| Compound | Symmetry | Case | Functional | Remark | Result |
|---|---|---|---|---|---|
| IrAl | Pm-3m | Hf migration by the vacancy mechanism, starting from Hf on Ir's site and a vacancy of Ir, whose lowest pair has Hf moved to Al's site | RPBE on r²SCAN geometries | not checked against measurements; may not be converged with the cell's size; the host rearranges differently round the pair and the lone vacancy | vacancy–solute binding energy, positive for attraction 0.41 eV |
| vapor-phase ligand metathesis of W(CH3)3Br2 with Al(CH3)3 giving W(CH3)4Br and Al(CH3)2Br | - | - | ωB97X-D3(BJ) | - | transition-state entropy at 298 K and 1 bar (relative to the separated reactants, doublet path, step 1 of 2) -192.0 J/(mol K); zero-point contribution to the transition-state enthalpy (relative to the separated reactants, doublet path, step 1 of 2) 9.0 kJ/mol |